Computed values

| formula | case | functional | remark | ¹⁷O quadrupole coupling constant (C_Q) [MHz] | η (EFG) |
|---|---|---|---|---|---|
| non-crystalline InGaZnO₄ | O atom (neighbours Zn at 2.01 Å (which has 5 O), In at 2.08 Å (5 O), In at 2.16 Å (5 O), Ga at 2.16 Å (4 O); 2.57 Å from the defect) at an O vacancy holding one H (charge +1; as H on metal; the missing O was bonded to 1 In, 2 Ga and 1 Zn; nearest metals Ga at 1.9 Å, Zn at 2.1 Å, In at 2.3 Å, Ga at 2.5 Å and Ga at 2.9 Å) | r2SCAN | such values missed their lab check; a learned potential made the glass | -1.94 | 0.13 |